First-principles data

compound & system & functional & remark & result \\
\hline
oxygen vacancy (V_O) in the vicinity of the SiO₂/GaN(11̄00) interface & at a depth of 5.4 Å in amorphous SiO₂ from interface 1, 2-fold coordinated by Si & TASK & one site in one model; a metastable level in HSE06; the same calculation in HSE06 missed its lab check & Et − Ev (+2/+1), GaN 1.29 eV \\
Ga vacancy near the pseudomorphic Al₀.₅Ga₀.₅N/GaN(0001) interface & 6.0-Å depth in Al₀.₅Ga₀.₅N relative to interface 2, where Al₀.₅Ga₀.₅N meets the (0001̄) N-face of GaN, 4 bonds to N & TASK & one site in one model; one charge is only metastable; the defect moves or rebonds away from this site; not converged with the cell's size; the same calculation in HSE06 missed its lab check & Et − Ev (+4/+3), GaN -0.76 eV \\
V_O–H pair near the HfO₂/GaN(0001) heterointerface & 0.8 Å inside the a-HfO₂ layer, measured from interface 1 with the Ga-face (0001) of GaN & TASK & one site in one model; one charge is only metastable; includes a wider rearrangement of the stack; the same calculation in HSE06 missed its lab check & Et − Ev (+1/0), GaN 4.15 eV; Et − Ev (+1/-1), GaN 3.20 eV \\
C on N's site near the interface of Al2O3 on GaN(0001) & 6.1 Å into the GaN from interface 2, the N face, (000-1), of GaN against Al2O3 & TASK & one site in one model; one charge is only metastable; the same calculation in HSE06 missed its lab check & Et − Ev (+1/0), GaN -0.13 eV \\
Sb atom on the Si site of a Si dangling bond backed by three N, near the interface of Si₃N₄ on the polar faces of GaN & 5.1 Å inside the a-Si₃N₄ layer, measured from interface 2 with the N-face (0001̄) of GaN & TASK & one site in one model; the same calculation in HSE06 missed its lab check & Et − Ev (0/-1), GaN 2.27 eV; Et − Ev (-1/-2), GaN 3.06 eV \\
an O vacancy near the interface of Al2SiO5 on GaN(0001) & 2.6 Å into the amorphous Al2SiO5 from interface 1, the Ga face, (0001), of GaN against Al2SiO5, at a site bonded to 2 Si & DFT (r2SCAN) & one site in one model; a nearby site is lower; a lower state of another sort isn't counted; includes a wider rearrangement of the stack; not converged with the cell's size; a lower structure may be missing; the same calculation in HSE06 missed its lab check & Et − Ev (+2/0), GaN 1.79 eV \\
Ga vacancy near the pseudomorphic Al₀.₂₅Ga₀.₇₅N/GaN(0001) interface & 3.5-Å depth in Al₀.₂₅Ga₀.₇₅N relative to interface 2, where Al₀.₂₅Ga₀.₇₅N meets the (0001̄) N-face of GaN, 4 bonds to N & HISS & one site in one model; the same calculation in HSE06 missed its lab check & Et − Ev (0/-1), GaN 1.61 eV; Et − Ev (-1/-2), GaN 2.12 eV; Et − Ev (-2/-3), GaN 2.59 eV \\